DFT results

Formula  Space group  Case  Functional  Remark  Result
ordered Sn1.5Ge1.5N4  Imm2, no. 44  -  PBEsol  -  average electron effective mass 0.13 m_0
thallium tin trichloride (TlSnCl3)  R3c, no. 161  In(Sn), 1 in every 6 substituted  HSE06  -  theoretical widest band gap in the vicinity of the Fermi level 1.269 eV; theoretical electronic gap between occupied and empty levels 0.000 eV
Bi2SnMg  I-42d, no. 122  (1 1 0) face, thickness t = 9.5 Å  PBEsol+D3(BJ)  doubtful: it includes the strain energy of another functional's geometry  surface energy σ 0.6 J m⁻²
RuLiF6  P312, no. 149  -  TASK  -  highest spin moment of any atom 2.269 Bohr magnetons
Co8W3Nb  P-4m2, no. 115  -  r2SCAN  -  volume 12 Å3/atom
ScSbTe  Pnma, no. 62  (1 0 0) face, thickness t = 15.0 Å  BEEF-vdW  -  DOS within ~0.2 eV of EF 0.345 states/eV per atom
GaInLaCa  F-43m, no. 216  (1 1 0) face, thickness t = 5.3 Å  PBEsol  -  surface energy σ 0.8 J m⁻²
BiAg14Au  Amm2, no. 38  V(Ag)⁰ (site 2 of 7), 32-atom host supercell, chemical potentials taken from the elemental phases  SevenNet-l3i5 (machine-learned potential)  -  E_f 0.9 eV
HfPd8Al2  Immm  (010) surface, 10.3 Å film  vdW-DF-cx  doubtful: it includes the strain energy of another functional's geometry  surface energy σ 2.2 J m⁻²
rubidium manganese trichloride (RbMnCl3)  P4/mbm, no. 127  -  PBEsol  not the ground state  volume 25 Å3/atom
Cs2SiH6  Fm-3m, no. 225  V(Cs)⁰, supercell of 36 atoms  HISS  -  theoretical widest band gap in the vicinity of the Fermi level 3.676 eV; theoretical electronic gap between occupied and empty levels 0.000 eV; net spin magnetisation per cell 1 Bohr magnetons; highest spin moment of any atom 0.035 Bohr magnetons
Bi2PbTe2Se2  P2/m, no. 10  -  MACE-MPA-0 (machine-learned potential)  doubtful: it includes the strain energy of another functional's geometry  formation energy referenced to the R-3m phases of PbBi2Te4 and PbBi2Se4 23.64 meV/atom
ThK4O4  C2/m, no. 12  -  PBEsol  -  elastic Debye temperature θD 248.7 K
Al8Ru  -  thin film exposing the (100) face, approximately 13 Å thick, {110} in cubic notation, with cobalt replacing the outermost aluminum  N12  -  net magnetization 0.1 μB/atom
PtHfSi  Pnma, no. 62  Fe(Si), 1 in every 8 substituted  r2SCAN  -  substitutional energy 2.4 eV
Ga2NP  R3m, no. 160  -  r2SCAN  -  unit-cell edge length a 3.527 Å; length of lattice vector c 34.78 Å